Computed values

Crystal  Space group  Functional  Remark  Energy of formation [eV per atom]  experimental value
Al3InSnO8  Cm  LDA  doubtful: it includes the strain energy of another functional's geometry  -2.78  -
tetragonal LuLi2GaS4  #82  HSE06  -  -1.47  -
Be3HgZn2Te6  P3m1  PBEsol  -  -0.27  -
rhombohedral ZnSiN2 (zinc silicon nitride)  #166  PET-OMat-S (machine-learned potential)  -  -0.37  -
orthorhombic NaBa2TaO5  #71  LDA  doubtful: it includes the strain energy of another functional's geometry  -2.87  -
monoclinic ordered In0.5Al0.5Se  #15  SG4  -  -0.61  -
orthorhombic K2CuAuO4  #38  r2SCAN+rVV10  doubtful: it includes the strain energy of another functional's geometry  -1.04  -
rhombohedral La2RhSe  #166  r2SCAN  -  -1.48  -
rhombohedral BeCd3STe3  #160  PBEsol  -  -0.37  -
orthorhombic Ag2CdHfSe2Te2  #42  PBEsol  -  -0.39  -
cotunnite-type magnesium dihydride  -  PET-OMAD-S (machine-learned potential)  -  -0.15  MgH2 (P42/mnm): formation enthalpy -75.3 kJ/mol (298.15 K)
monoclinic NiV2Te4  #12  PBEsol  -  -0.29  -
monoclinic BaHOAt  #12  HSE06  -  -2.04  -
hexagonal Ti2Zn  #189  r2SCAN  -  0.00  -
monoclinic InGaB2P3Sb  #8  PBEsol  -  0.01  -
Zr3S2Se2Te2  P3m1  r2SCAN+rVV10  -  -1.49  -
CuGa4AlTe8  P-42m  PBEsol  -  -0.28  -
tetragonal Au2NiIn  #139  RPA@r2SCAN  doubtful: it includes the strain energy of another functional's geometry  -0.07  -
orthorhombic VAl  #65  r2SCAN  -  -0.29  -
monoclinic Cu2CdGeTe2Se2  #5  LAK  doubtful: it includes the strain energy of another functional's geometry  -0.34  -
cubic HfOsIrAl  #216  PET-OMAD-S+D3(BJ) (machine-learned potential)  -  -0.79  -
La2HfZn3In6  C2/m  PBEsol  -  -0.30  -
tetragonal LaMoGeN  #129  TM  -  -0.77  -
tetragonal Li3AgBr2  #139  PBEsol  -  -0.99  -
tetragonal ZrAl2Ga  #139  PET-OMAD-S (machine-learned potential)  -  -0.51  -
CaS2  I4/mcm  r2SCAN  -  -1.59  -
NaBeAs  P-6m2  PBEsol  -  -0.36  -
tetragonal Sr2AlO4  #139  r2SCAN  -  -2.90  -
tetragonal Zr4PdLi  #123  r2SCAN+SOC  -  -0.19  -
Y2Ag2Se3S  Cm  revTPSS  doubtful: it includes the strain energy of another functional's geometry  -1.26  -
rhombohedral Ti2PdAl3  #166  HSE06  -  -0.66  -
rhombohedral HfSeH2  #166  PET-OMAD-S+D3(BJ) (machine-learned potential)  -  -0.81  -